{"compound": "K2SnTeO6", "space_group": "R3", "method": "HSE06", "computed band gap [eV]": 4.39}
{"compound": "ZnAl2SnO6", "space_group": "P-3m1", "system": "+1.6% biaxial strain in the (0001) plane", "method": "rev-vdW-DF2", "remark": "without LO-TO splitting", "top optical phonon [cm-1]": 841}
{"compound": "tetragonal Na2TeO4 (sodium tellurate)", "space_group": "No. 139", "method": "SevenNet-l3i5 (machine-learned potential)", "energy of formation [eV/atom]": -1.32, "observed": "Na2TeO4 (phase not stated): formation enthalpy = -1270.7 kJ/mol (298 K)"}
{"compound": "monoclinic La3Fe2RuCo6", "space_group": "No. 12", "method": "r2SCAN", "volume [Å³/atom]": 18.6}
{"compound": "hexagonal LaAgPb", "space_group": "No. 186", "method": "rev-vdW-DF2", "volume [Å³/atom]": 28.0}
{"compound": "triclinic In2Ga4NP4As", "space_group": "No. 1", "system": "(100) biaxial strain, ε = -0.5%", "method": "PBEsol", "energy relative to the unstrained cell [meV/atom]": 0.474, "mean in-plane stress, positive in tension [GPa]": -0.750}
{"compound": "tetragonal Au2InSn", "space_group": "No. 119", "method": "PBEsol", "remark": "without LO-TO splitting", "top optical phonon [cm-1]": 142}
{"compound": "Nb2Ge3", "space_group": "I4/mmm", "method": "HSE06", "energy of formation [eV/atom]": -0.23}
{"compound": "orthorhombic CrPt4Pd", "space_group": "No. 47", "method": "HSE06", "volume [Å³/atom]": 15.0}
{"compound": "orthorhombic ZrHfTiO", "space_group": "No. 71", "method": "r2SCAN", "volume [Å³/atom]": 16.0}
{"compound": "orthorhombic LaPd4Zn", "space_group": "No. 65", "method": "HSE06", "energy of formation [eV/atom]": -0.88}
{"compound": "orthorhombic SnPb3STe3", "space_group": "No. 25", "method": "r2SCAN", "energy of formation [eV/atom]": -0.47}
{"compound": "tetragonal Rb2YH5", "space_group": "No. 107", "method": "PBEsol", "remark": "doubtful", "hole mass (harmonic mean over directions) [m_e]": 3.803}
{"compound": "CsLiMgS2", "space_group": "C2/m", "method": "HISS", "lowest optical phonon at the zone centre (negative if imaginary) [cm⁻¹]": 42.69}
{"compound": "orthorhombic W2VSi6", "space_group": "No. 69", "method": "rMS-RPBEl", "remark": "doubtful: it includes the strain energy of another functional's geometry", "energy of formation [eV/atom]": -0.36}
{"compound": "monoclinic LaCuSnS3", "space_group": "No. 11", "system": "(001) biaxial strain, ε = -2%", "method": "PBEsol", "remark": "without LO-TO splitting", "top optical phonon [cm-1]": 301}
{"compound": "Cd2ScGe", "space_group": "P4/mmm", "method": "r2SCAN", "energy of formation [eV/atom]": -0.35}
{"compound": "tetragonal FeCuZn6", "space_group": "No. 123", "method": "PBEsol+DMFT", "remark": "not the ground state", "largest lasting moment of a d shell in the paramagnet [μB]": 1.629, "largest instantaneous moment of a d shell [μB]": 2.080, "mass enhancement of the quasiparticles": 5.364}
{"compound": "Fe7Al2", "space_group": "P-3m1", "system": "+3.6% biaxial strain in the (0001) plane, other dimensions held", "method": "EAM (force field)", "energy relative to the unstrained cell [meV/atom]": 33.42, "mean in-plane stress, positive in tension [GPa]": 10.84}
{"compound": "tetragonal Cr4C5", "space_group": "No. 87", "method": "HSE06", "volume [Å³/atom]": 8.4}
{"compound": "tetragonal SrSn2Bi", "space_group": "No. 123", "method": "PET-MAD-S 1.6 (machine-learned potential)", "volume [Å³/atom]": 29.8}
{"compound": "monoclinic In5N2PSbAs", "space_group": "No. 8", "method": "r2SCAN", "density of states within about 0.4 eV of the Fermi level [states/eV per atom]": 0.091, "energy of mixing from In5N2PAs2 and In5N2PSb2 in the Cm structure [meV/atom]": 0.321}
{"compound": "tetragonal RhNi2Ag3", "space_group": "No. 123", "method": "r2SCAN", "lowest optical phonon at the zone centre (negative if imaginary) [cm⁻¹]": 68.43}
{"compound": "orthorhombic BaSrPb2O6", "space_group": "No. 44", "method": "LDA", "remark": "doubtful: it includes the strain energy of another functional's geometry", "energy of formation [eV/atom]": -2.04}